r2SCAN molecular dynamics predicts that the O PKA in hafnia (monoclinic baddeleyite structure, axes a < b < c, β = 99°, bonded to 3 Hf, 192-atom cell at 0 K, kicked along [0.56 1 0.7], 55° from pointing at a bonded neighbour, on a line that passes 0.8 Å from the O atom 2.7 Å ahead, one trajectory after a recoil of 35.7 eV) has a displacement of the primary knock-on atom from its lattice site at 313.09 fs of 6.93 angstrom and a displacement of the primary knock-on atom from its lattice site at 470.59 fs of 6.57 angstrom.

r2SCAN+rVV10 gives the band of the symmetric Mo-Cl stretch of Cl bonded to Mo (mixed with the skeletal bend at Mo bonded to two Cl, N and two O; one mode per cell) at the reacting site after the step O-MoOCl3* + NH3 → O-MoOCl2(NH2)* + HCl (earlier: MoOCl4 binds at O-H and loses Cl as HCl) on hydroxylated α-cristobalite SiO2(101) (single silanols, 4.9 OH/nm²) (1.6 nm² cell) (remark: the product may have lower forms) a d_avg of the bonds involved in the stretching mode of 2.388 angstrom and a Cartesian IFC between the bonded atoms in the bond direction of 7.0 eV/Å².